First-principles data

Compound; Symmetry; System; Functional; Mean density of states in a window of roughly ±0.4 eV centred on E_F [states/eV per atom]
barium manganese nickel phosphide (BaMnNiP2); I-4m2, tetragonal; Cd incorporated on the Mn sublattice, on 1 of 5 sublattice sites; GGA-PBEsol; 0.647